hydrogenated amorphous silicon carbide (SiC:H) with 42% H (modelled as Si40C44H60), one He atom, at one cell's bottleneck, in a ring of 13 Si and 13 C atoms, centred 1.23 Å from the nearest atom of the undisturbed glass, closest contact He to H 1.78 Å, at the transition state by r²SCAN+rVV10 (remark: the glass is a bond-switching model) => Bader effective charge of helium -0.03 e, largest single-atom displacement of the glass network 0.69 Å, host strain energy 0.28 eV
amorphous Y2O3 network, one He atom, energetically preferred site in one glass model, centered 2.43 Å from the nearest atom of the unperturbed network, closest approach He–Y at 2.46 Å, guest at rest by r²SCAN+rVV10 (remark: a learned potential made the glass) => Bader effective charge of helium -0.04 e, largest single-atom displacement of the glass network 0.09 Å, host strain energy 0.01 eV
hexagonal pentatitanium trisilicide (space group P63/mcm, No. 193), diffusion of interstitial He, at the top of the highest barrier on the 3D diffusion pathway, 1 Ti and 2 Si neighboring He by r2SCAN meta-GGA => q_Bader(He) -0.20 e, V_Bader(He) 4.0 Å³
added helium atom in amorphous TaN, in one cell, at the highest saddle of the easiest endless path, with nearby atoms Ta 1.81, Ta 2.00, N 2.08 Å away by r2SCAN meta-GGA (remark: a learned potential made the glass) => partial charge on helium from Bader analysis -0.11 e, approximate partial molar volume of helium (per atom) 7.8 Å³, largest displacement magnitude among host atoms (on N) 1.01 Å
amorphous Na2Si2O5 network, one He atom, energetically preferred site in one glass model, centered 2.51 Å from the nearest atom of the unperturbed network, closest approach He–Na at 2.54 Å, guest at rest by r²SCAN+rVV10 (remark: a learned potential made the glass) => Bader effective charge of helium -0.01 e, largest single-atom displacement of the glass network 0.05 Å, host strain energy 0.00 eV
added helium atom in amorphous Ti42Si8N50, in one cell, at the most stable site, with nearby atoms Ti 2.34, N 2.48, N 2.56, N 2.57, Ti 2.57, N 2.69 Å away by r2SCAN meta-GGA (remark: a learned potential made the glass) => partial charge on helium from Bader analysis -0.05 e, approximate partial molar volume of helium (per atom) 2.1 Å³, largest displacement magnitude among host atoms (on N) 0.15 Å
W (space group Pm-3n), He migration by the interstitial mechanism, at the highest saddle for diffusion in three dimensions, He next to 5 W by r2SCAN meta-GGA => q_Bader(He) -0.20 e, V_Bader(He) 3.4 Å³
amorphous MgAl2O4 network, one He atom, at one cell's bottleneck, in a ring of 4 Al and 4 O atoms, centred 1.67 Å from the nearest atom of the undisturbed glass, closest contact He to Al 2.00 Å, at the transition state by r²SCAN+rVV10 (remark: a learned potential made the glass; bonds of the glass change) => Bader effective charge of helium -0.06 e, largest single-atom displacement of the glass network 0.45 Å, host strain energy 0.34 eV